DFT (r2SCAN) gives V2NiSi2 in C2/m a density of states within about 0.2 eV of the Fermi level of 0.444 states/eV per atom. BLYP predicts that a (11-20)-oriented surface of L11-ordered AuCu (d_slab = 12.7 Å) has a density of states within about 0.2 eV of the Fermi level of 0.311 states/eV per atom. r2SCAN+SOC gives a (110)-oriented surface of cubic PtCuAl in F-43m (d_slab = 8.2 Å) a density of states within about 0.2 eV of the Fermi level of 0.388 states/eV per atom. PBEsol+D3(BJ) predicts that orthorhombic BaCd2 in Imma has a density of states within about 0.2 eV of the Fermi level of 0.757 states/eV per atom. DFT (PBEsol) gives a (11-20)-oriented surface of rhombohedral Hf2Te3 in R-3 (d_slab = 10.3 Å) a density of states within about 0.2 eV of the Fermi level of 0.427 states/eV per atom. DFT (r2SCAN) predicts that the (001) surface of Ta5Mo2 in C2/m (7.2 Å film) has a density of states within about 0.2 eV of the Fermi level of 1.021 states/eV per atom. r2SCAN+SOC predicts that orthorhombic Zr3AlN in Cmcm has a density of states within about 0.2 eV of the Fermi level of 0.526 states/eV per atom. r2SCAN+SOC gives a (110)-oriented surface of Heusler YAu2In in Fm-3m (d_slab = 9.7 Å) a density of states within about 0.2 eV of the Fermi level of 0.499 states/eV per atom. DFT (PBEsol) predicts that tetragonal Ba2Sc2Sb2P in I4/mmm has a density of states within about 0.2 eV of the Fermi level of 0.853 states/eV per atom, a shear modulus (Hill average) of 27.12 GPa, a Young's modulus (Hill average) of 67.94 GPa, an elastic constant C11 of 124.5 GPa, an elastic constant C12 of 21.51 GPa and an elastic constant C13 of 11.95 GPa. optB86b-vdW predicts that a (10-10)-oriented surface of hexagonal Sc3RhAl3Sn2 in P-62m (d_slab = 12.0 Å) has a density of states within about 0.2 eV of the Fermi level of 0.520 states/eV per atom. DFT (r2SCAN) predicts that the (100) surface of Zr4TaC4 in I4/m (14.5 Å film) has a density of states within about 0.2 eV of the Fermi level of 0.457 states/eV per atom. DFT (r2SCAN) gives a (110)-oriented surface of monoclinic Pd2AuSn4 in C2/m (d_slab = 11.2 Å) a density of states within about 0.2 eV of the Fermi level of 0.387 states/eV per atom. DFT (PBEsol) predicts that a (100)-oriented surface of tetragonal Ba2O in P4/nmm (d_slab = 7.6 Å) has a density of states within about 0.2 eV of the Fermi level of 1.079 states/eV per atom. DFT (r2SCAN) gives a slab model of the (110) surface of Ti3Fe2Pd (film thickness ~8 Å, plane indexed on the ordered lattice) a density of states within about 0.2 eV of the Fermi level of 0.752 states/eV per atom. DFT (PBEsol) gives a (010)-oriented surface of orthorhombic Sr2Cu in Pnma (d_slab = 6.4 Å) (remark: doubtful) a density of states within about 0.2 eV of the Fermi level of 0.796 states/eV per atom. hybrid DFT (HSE06) gives Y3AsS2 in P-3m1 a density of states within about 0.2 eV of the Fermi level of 0.302 states/eV per atom.